DFT results

| formula | case | functional | remark | result |
|---|---|---|---|---|
| breaking of the germanium–germanium bond in GeH(SiH3)2-GeH3 (a molecular model of SiGe) by the F⁻ ion in water | 3 further explicit waters, etchant at 1 mol/L, direct path with no adduct | ωB97M-V/SMD//B3LYP-D4 | this method missed its lab check; ωB97M-V's barriers for Ge and SiGe are far above those from measured etch rates | ΔG‡ at 25 °C (maximum rise in G from the reactants or any prior minimum) 164.0 kJ/mol; lg(k/s⁻¹) per bond from Eyring theory at 25 °C and c(etchant) = 1 mol/L -15.9; log k_2 (Eyring, per bond, k_2 in M⁻¹ s⁻¹, 25 °C, infinite dilution) -15.9 |
| aqueous cleavage of the Si-Si bond of Si(OH)3-SiH2BH3⁻ (a cluster model of boron-doped silicon) by HF | 3 further explicit waters, etchant at 1 mol/L, associative path | PBE0-D3(BJ)/SMD//B3LYP-D4 | this method missed its lab check | ΔG‡ at 25 °C (maximum rise in G from the reactants or any prior minimum) 167.0 kJ/mol; lg(k/s⁻¹) per bond from Eyring theory at 25 °C and c(etchant) = 1 mol/L -16.5 |
| aqueous cleavage of the Ge-O bond of Ge(OH)3-OSi(OH)3 (a cluster model of SiGe's oxide) by H2O2 (keeping its O-O bond) | 3 further explicit waters, etchant at 1 mol/L, associative path | ωB97M-V/SMD//B3LYP-D4 | this method missed its lab check | ΔG‡ at 25 °C (maximum rise in G from the reactants or any prior minimum) 50.9 kJ/mol; lg(k/s⁻¹) per bond from Eyring theory at 25 °C and c(etchant) = 1 mol/L 3.9; log k_2 (Eyring, per bond, k_2 in M⁻¹ s⁻¹, 25 °C, infinite dilution) 3.9 |
| H2PO4⁻-assisted Si–O hydrolysis step in the aqueous etching of SiO2 (modeled by the Si(OH)2F-OSi(OH)3 cluster) | 3 further explicit waters, etchant at 1 mol/L, associative path | ωB97M-V/SMD//B3LYP-D4 | this method missed its lab check | ΔG‡ at 25 °C (maximum rise in G from the reactants or any prior minimum) 60.2 kJ/mol; lg(k/s⁻¹) per bond from Eyring theory at 25 °C and c(etchant) = 1 mol/L 2.3; log k_2 (Eyring, per bond, k_2 in M⁻¹ s⁻¹, 25 °C, infinite dilution) 5.2 |
| Si-Si bond-breaking attack of HF2⁻(aq) on the SiH2(SiH3)-SiH3 cluster model of silicon | 3 further explicit waters, etchant at 1 mol/L, associative path | r²SCAN-D4/SMD//B3LYP-D4 | this method missed its lab check; rough, as its top isn't a saddle | ΔG‡ at 25 °C (maximum rise in G from the reactants or any prior minimum) 108.8 kJ/mol; lg(k/s⁻¹) per bond from Eyring theory at 25 °C and c(etchant) = 1 mol/L -6.3 |
| aqueous cleavage of the Si-O bond of Si(OH)-O at a corner of the prism Si6O9, on the edge between its two triangles, whose other corners bear H (a cluster model of SiO2) by HF2⁻ | 3 further explicit waters, etchant at 1 mol/L, associative path | ωB97M-V/C-PCM//B3LYP-D4 | this method missed its lab check | ΔG‡ at 25 °C (maximum rise in G from the reactants or any prior minimum) 60.5 kJ/mol; lg(k/s⁻¹) per bond from Eyring theory at 25 °C and c(etchant) = 1 mol/L 2.2 |
| aqueous Si–Si hydrolysis of the silicon model cluster Si(SiH3)(OH)2–SiH3 | 3 further explicit waters, in pure water, an alternative to the lowest path found, associative path | LC-ωPBE-D3(BJ)/SMD//B3LYP-D4 | this method missed its lab check | ΔG‡ at 25 °C (maximum rise in G from the reactants or any prior minimum) 106.4 kJ/mol |
| aqueous-phase OH⁻-induced scission of the silicon–oxygen bond in SiF3-OPO(OH)2 (a cluster representing phosphorus-doped silica glass) | 3 further explicit waters, etchant at 1 mol/L, an alternative to the lowest path found, associative path | PBE0-D3(BJ)/SMD//B3LYP-D4 | this method missed its lab check | ΔG‡ at 25 °C (maximum rise in G from the reactants or any prior minimum) 25.7 kJ/mol |